- CuAu-ordered Ga2PAs (P-4m2): B3LYP theoretical lowest direct bandgap 2.210 eV [observed: GaP0.5As0.5 (alloy, F-43m): smallest direct gap = 2.04 eV (polycrystal, 1e+17 carriers per cm³, 300 K, electroreflectance)]
- In2Al3P2As3 (R3m, rhombohedral), external pressure of 2 GPa: GGA-PBEsol theoretical band gap 0.8 eV
- ZrCoAs (F-43m, cubic): GW (G0W0 from PBEsol) theoretical band gap 1.4 eV
- Sc2InN3 (Immm, orthorhombic): SCAN theoretical band gap 1.6 eV
- Co2PtPd5 (P4/mmm, tetragonal): PET-OMat-S (machine-learned potential) c44 93.74 GPa, polycrystalline Poisson's ratio ν (Hill average) 0.314, polycrystalline longitudinal sound velocity 4.498 km/s, aggregate shear-wave velocity VS 2.341 km/s, Debye temperature from elastic constants 320.4 K
- GePb3C3Sn (Pmm2): LDA (remark: doubtful: it includes the strain energy of another functional's geometry) enthalpy of formation 1.2 eV atom⁻¹
- Sr2TiZrO6 (P4/mmm): LDA theoretical lowest direct bandgap 2.057 eV
- GaAlAsSb (P3m1, trigonal): LDA mean atomic volume 25 Å^3/atom